Simulation summary

According to PBE0-D3(BJ)//ωB97X-D3(BJ), the gas-phase dissociative ionization e⁻ + Ni(EtCp) → Ni⁺ + EtCp + 2 e⁻ (remark: not checked against measurements) has a reaction threshold energy from thermochemistry at 0 K of 10.39 eV.
At the ωB97M-V//PBE0-D3(BJ) level, the gas-phase reaction ZnHEt → ZnH2 + C2H4 (remark: not checked against measurements) shows an enthalpy of activation at 298 K (one step) of 184.7 kJ mol⁻¹, a Δ‡G (one step, 298 K, 1 bar) of 188 kJ mol⁻¹, a Δ‡G (one step, 500 K, 1 bar) of 190 kJ mol⁻¹ and a Δ‡G (one step, 700 K, 1 bar) of 192 kJ mol⁻¹.
At the r2SCAN+rVV10 level, the band of the Si-N stretch of NH2 bonded to Si (mixed with the motion of the slab's own bonds; one mode per cell) at the reacting site after the step N-H* + SiMe3(NMe2) → N-SiMe2(NMe2)* + CH4 on (0001)-oriented β-Si3N4 with 6.0 NH2 and 6.0 NH surface species per nm² (computational cell 1.5 nm² in area) (remark: not checked against measurements; the product may have lower forms) shows an IIR per cell (E ⊥ surface) of 24 km/mol.
At the LAK on r2SCAN geometries level, an O atom (bonded to 2 In, 1 Ga and 1 Zn at 1.88 to 2.21 Å) in amorphous InGaZnO4 generated with a cooling rate of 270 K/ps (quenched sample no. 8, free of defects) (remark: such values missed their lab check; a learned potential made the glass) shows a NQCC C_Q for ¹⁷O of -3.08 MHz.